Compound  Symmetry  Case  Method  Remark  Result  observed
indium phosphide (InP)  -  migration of the B interstitial, +3 charge state  HSE06 hybrid DFT  The lowest form's or the saddle's largest moves, in the smaller cell and then in HSE06, add up to over 0.8 Å, so HSE06's value is less sure  migration barrier (in all three dimensions) 1.34 eV  -
Ga2O3  -  Mo migration by the interstitial mechanism, β-phase, charge +4, unpaired electrons: 2  RPA+ on r²SCAN's orbitals  r2SCAN's barrier changed by +0.31 eV from the smaller supercell to the larger, so it may not be converged in the cell's size; In r2SCAN a form with the displaced host atom further from the guest, or the host further rearranged, lies up to 0.3 eV below the lowest compact form; this method missed its lab check  migration barrier (along [0 0 1]) 1.36 eV  -
tungsten diselenide (WSe2)  P63/mmc  vacancy-mediated O diffusion on the Se sublattice, bulk 2H, neutral  HSE06 hybrid DFT  -  migration barrier (within the (0 0 1) plane) 3.55 eV; top of the highest hop in which the guest moves 3.55 eV  -
ZrO2  P21/c  Ti migration by the interstitial mechanism, monoclinic, charge +4  HSE06 hybrid DFT  -  migration barrier (along [1 0 1]) 2.10 eV  -
alumina (Al2O3)  C2/m  vacancy-mediated La diffusion on the Al sublattice, θ-phase, -3 charge state  HSE06 hybrid DFT  The r2SCAN search in the smaller supercell gave a path whose top lies 0.3 eV above this path's highest saddle in that same cell  migration barrier (along [0 1 0]) 2.78 eV  -
ZnTe  -  Ta migration by the interstitial mechanism, zinc-blende, charge +1, unpaired electrons: 2  HSE06 hybrid DFT  The search reached its limit of time before it had tried every likely hop, so a lower path is likelier than usual; this method missed its lab check  migration barrier (in all three dimensions) 1.35 eV  -
silica (SiO2)  P3221  migration of the Ge interstitial, α-quartz, +2 charge state  HSE06 hybrid DFT  -  migration barrier (along [0 0 1]) 0.20 eV  -
cadmium telluride (CdTe)  -  vacancy-mediated Cl diffusion on the Te sublattice, +1 charge state  RPA+ on r²SCAN's orbitals  The lowest form's or the saddle's largest moves, in the smaller cell and then in HSE06, add up to over 0.8 Å, so HSE06's value is less sure; this method missed its lab check  migration barrier (in all three dimensions) 1.56 eV  -
Ge  -  Pd migration by the interstitial mechanism, diamond-cubic, charge 0  r2SCAN meta-GGA  -  migration barrier (in all three dimensions) 0.07 eV  -
calcium fluoride (CaF2)  -  F vacancy migration, fluorite-type, +1 charge state  HSE06 hybrid DFT  -  migration barrier (one hop, over the shortest distance, 2.72 Å) 0.26 eV  -
germanium dioxide (GeO2)  P3121  migration of the Cu interstitial, α-quartz, +2 charge state, unpaired electrons: 1  HSE06 hybrid DFT  -  migration barrier (along [0 0 1]) 0.15 eV  -
indium oxide (In2O3)  -  migration of the Ga interstitial, bixbyite, +3 charge state  HSE06 hybrid DFT  this method missed its lab check  migration barrier (in all three dimensions) 1.15 eV  -
tungsten (W)  -  vacancy-mediated vanadium diffusion on the W sublattice  r2SCAN meta-GGA  -  migration barrier (in all three dimensions) 1.99 eV; top of the highest hop in which the guest moves 1.64 eV; activation energy of diffusion 5.71 eV; vacancy formation energy 3.67 eV; solute-vacancy binding energy (positive if they attract) -0.05 eV  -
scandium oxide (Sc2O3)  -  vacancy-mediated Sn diffusion on the Sc sublattice, bixbyite, -2 charge state  RPA+ on r²SCAN's orbitals  this method missed its lab check  migration barrier (in all three dimensions) 2.89 eV  -
silicon carbide (SiC)  -  migration of the Cl interstitial, 4H, -1 charge state  RPA+ on HSE06's orbitals  this method missed its lab check  migration barrier (within the (0 0 1) plane) 1.21 eV  -
InGaAs2  -  migration of the Hf interstitial, ordered zinc-blende, +2 charge state  RPA+ on HSE06's orbitals  The program warned of gap_may_close  migration barrier (within the (0 0 1) plane) 1.10 eV  -
AlN  P63mc  Br migration by the interstitial mechanism, wurtzite, charge +1  HSE06 hybrid DFT  In r2SCAN another form that isn't compact lies up to 0.2 eV below the one that the barrier counts from  migration barrier (in all three dimensions) 1.74 eV  -
magnesium oxide (MgO)  -  migration of the Au interstitial, -1 charge state  HSE06 hybrid DFT  this method missed its lab check  migration barrier (in all three dimensions) 0.94 eV  -
hafnium silicate (HfSiO4)  -  migration of the F interstitial, zircon-type, -1 charge state  RPA+ on HSE06's orbitals  In this method r2SCAN's two structures are level within 0.03 eV, so they probably aren't its own minimum and saddle, and its own barrier may be higher; this method missed its lab check  migration barrier (along [0 0 1]) 0.06 eV  -
titanium dioxide (TiO2)  -  vacancy-mediated F diffusion on the O sublattice, rutile, +3 charge state  RPA+ on HSE06's orbitals  The guest and the vacancy have formal charges of one sign, so they may repel, and be kept together only by the definition; this method missed its lab check  migration barrier (in all three dimensions) 1.38 eV  -
gallium phosphide (GaP)  -  migration of the K interstitial, +1 charge state  HSE06 hybrid DFT  -  migration barrier (in all three dimensions) 1.20 eV  -
lanthanum aluminate (LaAlO3)  R-3c  migration of the Pd interstitial, rhombohedral, +2 charge state  HSE06 hybrid DFT  -  migration barrier (in all three dimensions) 3.35 eV  -
Nb  Im-3m  Sn migration by the vacancy mechanism, bcc, on Nb's site, paired with a vacancy of Nb  r2SCAN meta-GGA  -  migration barrier (in all three dimensions) 0.71 eV; top of the highest hop in which the guest moves 0.67 eV; activation energy of diffusion 3.12 eV; vacancy formation energy 2.82 eV; solute-vacancy binding energy (positive if they attract) 0.42 eV  Nb (phase not stated): activation energy of diffusion = 78.9 kcal/mol (polycrystal, for Sn, 2123 to 2663 K, tracer)
GdAlO3 perovskite  Pnma  Gd migration by the vacancy mechanism, charge: 3, path: the easiest  r²SCAN on a learned potential's paths  -  migration barrier 4.40 eV  -